Within DFT-LDA, TiCo$_{6}$Si$_{4}$ (No. 187) (under 2 GPa pressure) is found to have a calculated VBM–CBM gap of 0.00 eV.